First-principles data

ordered Mg0.5Zn0.5O (space group Pmc21), Ce incorporated on the Mg sublattice (Ce_Mg), an ordered alloy / DD-RSH-CAM (remark: not checked against measurements) / emission width at 300 K (hole capture at charge +1): 0.78 eV
bare β-Ga2O3(010), surface O atom (bonded to H and 2 Ga; level with the adsorbate-free surface's top heavy atom) beside reacted H2 (split into H (on Ga) and H (on O)), coverage 0.73 per nm² / r²SCAN on r²SCAN+rVV10 geometries (remark: the surface is metastable, as it has a lower form; other products may be lower) / Bader charge of O (ground state): -1.29 e / Bader charge of O (with the core hole, counting its charge): -0.80 e
vapor-phase GeH2 insertion into a bond of WO2Cl2 producing WO2(GeH2Cl)Cl / ωB97X-D3(BJ) / W-Cl distance (broken bond, in the product): 3.57 Å / W-Cl Mayer bond order (broken bond, in the product): 0.06 / W-Ge distance (new bond in the product): 2.58 Å / W-Ge Mayer bond order (new bond in the product): 0.87 / Ge-Cl distance (new bond in the product): 2.17 Å / Ge-Cl Mayer bond order (new bond in the product): 0.99
Ga vacancy (V_Ga) near the heterojunction of pseudomorphic Al0.25Ga0.75N with GaN(0001), 1.0 Å into the Al0.25Ga0.75N from interface 2, the N face, (000-1), of GaN against Al0.25Ga0.75N, at a site bonded to 4 N / hybrid DFT (HSE06) (remark: one site in one model; a metastable level; the defect moves or rebonds away from this site; a broken-symmetry spin state; this method missed its lab check) / transition level above valence band of GaN (+2/+1): 0.61 eV / transition level below conduction band of GaN (+2/+1): 2.60 eV / transition level above valence band of Al0.25Ga0.75N (+2/+1): 0.83 eV / transition level below conduction band of Al0.25Ga0.75N (+2/+1): 2.89 eV
H substituting for O (H_O) in amorphous In2O3 simulated with 150-atom cells, Fermi level at the conduction band minimum, against ½O2 and ½H2 / hybrid DFT (HSE06) (remark: a learned potential made the glass; not checked against measurements; some of its traps are shallow in r2SCAN, and may ionise in a larger cell) / standard deviation over sites of the formation energy (charge -1): 0.90 eV
a free-standing (101) film of 6 cation layers cut from tetragonal (P42/nmc) Hf0.5Zr0.5O2, indexed on a 3.6 × 3.6 × 5.2 Å cell, Hf and Zr in alternate planes, bare, doped with 1 Ce for Hf per 45 Å² cell, dopants in the outermost cation layer / LDA on r²SCAN+rVV10 geometries (remark: not checked against measurements) / solution energy (taking up fluorite CeO2 and giving off monoclinic HfO2): -0.847 eV per Ce / change on doping in the vacuum-level step (face near the dopants minus far face): -0.36 eV
2H-aluminum nitride, Zr–O complex (Zr_Al–O_N), charge -1, spin 1/2, about Cs symmetry, nucleus: N with 4 Al at 1.89 to 1.92 Å, 3.51 Å from the atom with the most spin, mean of 2 alike / r²SCAN on HSE06 geometries (remark: in a test radical the isotropic part was over 25% off the all-electron value) / isotropic ¹⁴N hyperfine coupling a: 10.9 MHz / axial ¹⁴N hyperfine coupling b (A∥ = a + 2b): 0.84 MHz
(2×1) Si(100) with F on every dimer atom, one each, etch step (*Si)SnF3 + F(g) → *Si• + SnF4(g) (F• breaking the last Sn-Si back bond, from the Sn side; once the site has reacted with 2 F2; Sn in place of the reacting Si atom), 1.18 nm² cell / r²SCAN+rVV10 (remark: not checked against measurements) / reaction energy (from the separated reactants to the separated products): -2.10 eV
amorphous In-Ga oxide (In:Ga = 1:5), Ga atom (neighbours O at 1.80, 1.84, 1.90 and 2.11 Å; nearest metal Ga at 2.96 Å; 1.79 Å from the defect) at an O vacancy (charge +2; the missing O was bonded to 3 Ga; nearest metals Ga at 1.8 Å, Ga at 1.9 Å, Ga at 3.3 Å, Ga at 3.5 Å and Ga at 3.6 Å) / HSE06 ΔSCF on r²SCAN geometries (remark: not checked against measurements; a learned potential made the glass; includes a lasting rearrangement of the glass; without the cell's charged background, about 0.2 eV higher per unit of positive charge) / core-level Ga 2p binding-energy shift (relative to its element's mean in the defect-free film): 0.90 eV
zircon-type hafnium silicate, Al–Al complex (Al_Si–Al_Si), charge -1, spin 1/2, about Cs symmetry, nucleus: Al with 4 O at 1.72 to 1.73 Å, part of the defect, 3.29 Å from the atom with the most spin / DD-PBE0 on HSE06 geometries (remark: this charge is never the stable one; the isotropic part lacks core polarization) / isotropic ²⁷Al hyperfine coupling a: -2.90 MHz / axial ²⁷Al hyperfine coupling b (A∥ = a + 2b): 0.42 MHz
HI adsorbed on Si-terminated NiSi2(111) precovered with 6.9 I per nm², 1.15 nm² cell / rev-vdW-DF2 (remark: an adsorbed state may be short-lived) / net Bader charge on the adsorbate: -0.01 e / work function change on adsorption: 0.03 eV / highest harmonic wavenumber of the adsorbate: 2063 cm-1
cobalt (space group P63/mmc), freestanding 1.19 nm (0001) film, 6 atomic layers, with 9.6 F atoms/nm² adsorbed in an ordered layer on the top face, 300 K, current along [11-20], by projection on atomic spheres / DFT-PBEsol / share of the ballistic conductance (layer 6 from the top): 19.6 %
O-site vacancy in amorphous quaternary In–Ga–Zn–O, In:Ga:Zn = 4:1:1, mean over 5 sites with 3 In + 1 Ga around the O site / hybrid DFT (HSE06) (remark: a learned potential made the glass; not checked against measurements) / lowest single-hop barrier (charge +2, the vacancy moves): 0.51 eV
amidinate adlayer of MeC(NMe)2 on CoSi2(110) terminated by both Co and Si, 1.62 nm² cell, Me-amd: N,N'-dimethylacetamidinate / r²SCAN+rVV10//rev-vdW-DF2 (remark: not checked against measurements; a forced packing, past saturation) / mean formation energy per adsorbate (4.3 per nm², against CH4(g), NH3(g) and H2(g)): 4.26 eV / mean formation energy per adsorbate (4.9 per nm², against CH4(g), NH3(g) and H2(g)): 4.81 eV
4H-SiC:S (P63mc, [S] = 1.3×10²¹ cm⁻³, 2.78% of C sites), periodic array of neutral dopants, site beside 4 Si (hexagonal), at the undoped r2SCAN lattice, site symmetry m, no spin-orbit coupling / DFT (r2SCAN) (remark: not checked against measurements; another form is close in energy, and other methods may prefer it) / shift of the valence band edge on doping (aligned at the host's cores): -0.063 eV / spectral weight kept by the valence band edge: 97 % / share of the valence band edge on S: 3.0 %
gaseous ZrCl3(dmae), name: trichloro(2-dimethylaminoethoxo)zirconium / binary-encounter-Bethe (BEB) theory on G0W0 levels//ωB97X-D3(BJ) (remark: not checked against measurements) / peak total electron-impact ionization cross section: 29.5 Å² / electron energy at the peak of the ionization cross section: 74 eV
molybdenum phosphide (space group P-6m2), Fe diffusing by the vacancy mechanism, on P's site, paired with a vacancy of P / PBEsol on r²SCAN geometries (remark: the same calculation in r2SCAN missed its lab check; an upper bound) / activation energy of diffusion at a fixed vacancy concentration: 1.81 eV
indium zinc oxide (amorphous, 1 In per 5 Zn), Zn atom (bonded to 4 O; to 5 O without the defect; 3.91 Å from the defect) at an O vacancy (charge +2; the missing O was bonded to 4 Zn; nearest metals Zn at 2.0 Å, Zn at 2.1 Å, Zn at 2.3 Å, Zn at 2.5 Å and Zn at 3.3 Å) / DFT (r2SCAN) (remark: such values missed their lab check; a learned potential made the glass; includes a lasting rearrangement of the glass) / quadrupole coupling C_Q of ⁶⁷Zn: 21.4 MHz / field-gradient asymmetry η: 0.83
the reaction Si2H6* + Cl* → SiH3SiH2* + HCl* on Ru(0001) precovered with 5.9 Cl per nm², 1.02 nm² cell / r²SCAN+rVV10//rev-vdW-DF2 (remark: the same calculation in rev-vdW-DF2 missed its lab check on clean surfaces' barriers; an adsorbate has partly split; it may split as it lands; the barrier may be too high, as the path starts above the reactants' lowest state; a lower path, on which other bonds change too, may exist; the barrier may be too low, as DFT didn't follow the whole path) / activation barrier from the separately adsorbed reactants: 1.96 eV
ordered Mg0.5Zn0.5Se (space group P-4m2), La incorporated on the Mg sublattice (La_Mg), an ordered alloy / r²SCAN+rVV10 with HSE06 band edges (remark: this method missed its lab check) / highest stable charge: 1 e / lowest stable charge: 0.00 e
single bismuth adatom at an A-type step, with its square microfacet, on Hf(0001) / DFT-PBEsol (remark: the same calculation in r2SCAN+rVV10 missed its lab check on barriers) / hopping barrier on the upper terrace: 0.086 eV / hopping barrier along the step's foot: 0.247 eV / barrier for descending the step by a hop, from its upper edge: 0.749 eV / Ehrlich-Schwoebel barrier by a hop (descent saddle less terrace saddle): 0.812 eV / barrier for descending the step by exchange, from its upper edge: 0.373 eV / Ehrlich-Schwoebel barrier by exchange (descent saddle less terrace saddle): 0.436 eV
As DB (backed by 2 Ga + 1 In) near the Al2O3/In0.5Ga0.5As(110) interface, 1.0 Å into the In0.5Ga0.5As from interface 1, the upper (110) face of In0.5Ga0.5As against Al2O3, total charge 0, reaction: As• + NH3 → As-NH2 + H / DFT (r2SCAN) (remark: one path at one site in one model; the released atom ends up bonded, not free; an end point may not be fully relaxed; not checked against measurements) / energy of the final state relative to the neutral dangling bond alone and NH3 in the gas: 1.07 eV
carbon (space group Fd-3m), Mg–Ge complex (Mg_C–Ge_C), net spin 1 μB at charge +1 and 0 μB at charge 0 / HISS (remark: it has rearranged away from the named sites; this method missed its lab check) / transition level above valence band (+1/0): 0.70 eV / transition level below conduction band (+1/0): 5.32 eV
IrCl(CO)3 + SiH2Cl2 → IrH(CO)3 + SiHCl3 (gas-phase ligand exchange) / transition-state theory with Eckart tunneling on PW6B95-D3(BJ)//ωB97X-D3(BJ) (remark: not checked against measurements) / log10 of the rate constant in cm³ molecule⁻¹ s⁻¹ (100 °C, high-pressure limit): -20.6 / log10 of the rate constant in cm³ molecule⁻¹ s⁻¹ (200 °C, high-pressure limit): -19.5 / log10 of the rate constant in cm³ molecule⁻¹ s⁻¹ (300 °C, high-pressure limit): -18.8 / log10 of the rate constant in cm³ molecule⁻¹ s⁻¹ (400 °C, high-pressure limit): -18.3